Ti3IrRhIn3 (space group P-6), neutral Rh antisite on the In site (Rh_{In}), 24-atom cell | HSE06 hybrid DFT | near-Fermi-level density of states (DOS, window half-width ≈ 0.4 eV) 0.415 states/eV per atom
TiTa5Al2C4 (space group P-3m1) | HSE06 hybrid DFT | near-Fermi-level density of states (DOS, window half-width ≈ 0.4 eV) 0.189 states/eV per atom
Ru2Co3NiAl6 (space group Pmmm), Ga replacing Al (Ga_{Al}) (next to 6 Al, 4 Co, 2 Ni and 2 Ru), 1 in 12 | r2SCAN meta-GGA (remark: doubtful) | near-Fermi-level density of states (DOS, window half-width ≈ 0.4 eV) 0.365 states/eV per atom | degree of spin polarisation around EF 9.55 % | total spin moment per cell 0.881 Bohr magnetons | maximum atom-resolved spin moment 0.751 Bohr magnetons
Hf6TiC5N2 (space group Cm), neutral Hf vacancy (site 1 of 6), 42-atom cell | r2SCAN meta-GGA (remark: doubtful: the average over energy may be far from the value at the Fermi level itself, and can even change the other way) | near-Fermi-level density of states (DOS, window half-width ≈ 0.4 eV) 0.122 states/eV per atom
MnFe6Pt3Ni4 (space group P4mm) | DFT (PBEsol) | near-Fermi-level density of states (DOS, window half-width ≈ 0.4 eV) 0.879 states/eV per atom | degree of spin polarisation around EF -33.14 % | VRH shear modulus G 102.1 GPa | Young's modulus E in the Hill approximation 263.6 GPa | C11 396.4 GPa | C12 69.57 GPa
hexagonal WC (space group P-6m2), La replacing W (La_{W}), 1 in 18 | DFT (PBEsol) (remark: doubtful: the average over energy may be far from the value at the Fermi level itself, and can even change the other way) | near-Fermi-level density of states (DOS, window half-width ≈ 0.4 eV) 0.285 states/eV per atom
TiFeCoGa (space group F-43m), neutral Co vacancy (V_{Co}), 32-atom cell | DFT (PBEsol) | near-Fermi-level density of states (DOS, window half-width ≈ 0.4 eV) 0.594 states/eV per atom
CaPtZnAl2 (space group I4mm), Au replacing Zn (Au_{Zn}), 1 in 9 | HISS | near-Fermi-level density of states (DOS, window half-width ≈ 0.4 eV) 0.406 states/eV per atom
WTiMo2Se7S (space group P1), close pair | TM | near-Fermi-level density of states (DOS, window half-width ≈ 0.4 eV) 0.366 states/eV per atom
Zr4P3O (space group Cmmm) | DFT-LDA | near-Fermi-level density of states (DOS, window half-width ≈ 0.4 eV) 0.530 states/eV per atom
In4PAs3 (space group R-3m), neutral P vacancy (V_{P}), 32-atom cell | DFT (PBEsol) | near-Fermi-level density of states (DOS, window half-width ≈ 0.4 eV) 0.427 states/eV per atom
ZrTe2 (space group Cmc21) | vdW-DF-cx (remark: doubtful) | near-Fermi-level density of states (DOS, window half-width ≈ 0.4 eV) 0.319 states/eV per atom
LaPtAs (space group P63/mmc), neutral Pt antisite on the As site (Pt_{As}), 36-atom cell | DFT (PBEsol) | near-Fermi-level density of states (DOS, window half-width ≈ 0.4 eV) 0.330 states/eV per atom
Mg3Si2 (space group P4/mbm), neutral Kr interstitial, 40-atom cell | DFT-LDA | near-Fermi-level density of states (DOS, window half-width ≈ 0.4 eV) 0.297 states/eV per atom
Al6N4PSb (space group Cm), neutral N vacancy (V_{N}) (site 3 of 4), 24-atom cell | r²SCAN+SOC | near-Fermi-level density of states (DOS, window half-width ≈ 0.4 eV) 0.122 states/eV per atom
Ti6Ga2C (space group P-62m), neutral H interstitial, 27-atom cell | r2SCAN meta-GGA | near-Fermi-level density of states (DOS, window half-width ≈ 0.4 eV) 0.682 states/eV per atom
cubic V3Si | HSE06 hybrid DFT | near-Fermi-level density of states (DOS, window half-width ≈ 0.4 eV) 0.978 states/eV per atom
AuCu4Zn4 (space group I4/mmm), Hg substituting for Zn, 1 in 12 | DFT (PBEsol) | near-Fermi-level density of states (DOS, window half-width ≈ 0.4 eV) 0.291 states/eV per atom
Sn5Ge7 (space group P3), Mn replacing Sn (Mn_{Sn}) (next to 1 Ge and 3 Sn), 1 in 15 | HSE12 | near-Fermi-level density of states (DOS, window half-width ≈ 0.4 eV) 0.124 states/eV per atom | degree of spin polarisation around EF 5.97 % | total spin moment per cell 4.14 Bohr magnetons | maximum atom-resolved spin moment 4.321 Bohr magnetons
FeRhCo2 (space group I-4m2), Ni replacing Rh (Ni_{Rh}), 1 in 8 | SOGGA | near-Fermi-level density of states (DOS, window half-width ≈ 0.4 eV) 1.339 states/eV per atom | degree of spin polarisation around EF -28.56 % | total spin moment per cell 53.25 Bohr magnetons | maximum atom-resolved spin moment 2.698 Bohr magnetons
Hf3Zr4TiN8 (space group R-3m), Cl replacing N (Cl_{N}) (next to 3 Hf and 3 Zr), 1 in 16 | r2SCAN meta-GGA | near-Fermi-level density of states (DOS, window half-width ≈ 0.4 eV) 0.345 states/eV per atom
Yb2Ni12As7 (space group P-6) | r2SCAN meta-GGA (remark: doubtful) | near-Fermi-level density of states (DOS, window half-width ≈ 0.4 eV) 1.256 states/eV per atom
Ti3GeN2 (space group P63/mmc), neutral Ti vacancy (V_{Ti}) (6-fold site), 48-atom cell | r2SCAN meta-GGA | near-Fermi-level density of states (DOS, window half-width ≈ 0.4 eV) 0.455 states/eV per atom
SrCu2Sn2 (space group P-1) | WC | near-Fermi-level density of states (DOS, window half-width ≈ 0.4 eV) 0.385 states/eV per atom
Sr2NiCuAs2 (space group P-6m2), neutral Cu-on-As antisite (next to 3 Cu), 24-atom cell | rev-vdW-DF2 (remark: doubtful) | near-Fermi-level density of states (DOS, window half-width ≈ 0.4 eV) 0.403 states/eV per atom
TaSn4Se10 (space group P-3m1), Te replacing Se (Te_{Se}) (site 2 of 5), 1 in 30 | DFT-LDA (remark: doubtful) | near-Fermi-level density of states (DOS, window half-width ≈ 0.4 eV) 0.228 states/eV per atom
Hf2CS (space group R3m), N replacing S (N_{S}), 6.25% N | HSE06 hybrid DFT | near-Fermi-level density of states (DOS, window half-width ≈ 0.4 eV) 0.072 states/eV per atom
La7In (space group Fm-3m), Pb replacing In (Pb_{In}), 1 in 4 | HSE06 hybrid DFT | near-Fermi-level density of states (DOS, window half-width ≈ 0.4 eV) 1.202 states/eV per atom
Pt3Sn4 (space group R-3m), Pb substituting for Sn (7-fold site), 6.25% Pb | AM05 | near-Fermi-level density of states (DOS, window half-width ≈ 0.4 eV) 0.339 states/eV per atom
In7AsSb6 (space group Cm), Sn replacing In (Sn_{In}) (site 7 of 7), 1 in 21 | DFT-LDA | near-Fermi-level density of states (DOS, window half-width ≈ 0.4 eV) 0.111 states/eV per atom
Mn3Cu4Ge2 (space group P-62m) | r2SCAN meta-GGA | near-Fermi-level density of states (DOS, window half-width ≈ 0.4 eV) 0.336 states/eV per atom | degree of spin polarisation around EF -16.24 % | maximum atom-resolved spin moment 3.717 Bohr magnetons
VRuCoSi3 (space group R3m) | DFT (PBEsol) | near-Fermi-level density of states (DOS, window half-width ≈ 0.4 eV) 0.634 states/eV per atom